r²SCAN molecular dynamics run on monolayer hexagonal BN (h-BN), freestanding, one impact of a neutral 25 eV Ar atom, incidence angle 0°, b = 0.08 Å from the top N and b = 1.38 Å from the top B, T_slab = 0 K, depth below the uppermost host atom, negative above (remark: one trajectory, not a mean) finished: ΔE_pot at 103 fs = 9.78 eV, ΔE_pot at 144 fs = 10.56 eV, ΔE_pot at 351.3 fs = 5.52 eV